First-principles data

r²SCAN+U run on RbFePaO4 in Imma finished: number of electrons in occupied 5f states per Pa atom = 1.6, protactinium 5f band centre (filled states only, valence band top at zero) = -2.02 eV, number of electrons in occupied 2p states per O atom = 4.8, oxygen 2p band centre (filled states only, valence band top at zero) = -2.56 eV
r2SCAN run on Ti3NbC2P2 in P3m1, No. 156 finished: plasma energy = 3.13 eV, root mean square (RMS) electron velocity on the Fermi surface = 3.52 ×10⁵ m/s, resistivity–mean free path product (ρλ) = 18.3 ×10⁻¹⁶ Ω m², lowest free-carrier plasma energy = 2.66 eV, largest principal value of ωp = 3.34 eV, resistivity–mean free path product along the best axis = 16.3 ×10⁻¹⁶ Ω m²
r²SCAN+rVV10 run on YS2Br2 in P-1, No. 2 finished: in-plane electron effective mass = 6.6 m0, density-of-states mass of conduction electrons = 12 m0, conduction band effective density of states Nc at 300 K = 9.9e+20 per cm³, energy separation to the next conduction band = 1.77 eV, hole eff. mass = 25 m0, in-plane mh* = 31 m0
r2SCAN run on SrYPd2P2 in P-3m1, No. 164 (remark: metallic, and in good metals electrons carry most of the heat) finished: K/μ = 2.20, longitudinal sound velocity = 5.06 km/s, transverse wave speed cT = 2.70 km/s, mean acoustic wave velocity = 3.01 km/s, Debye characteristic temperature = 328 K, lower limit of lattice thermal conductivity = 0.78 W/mK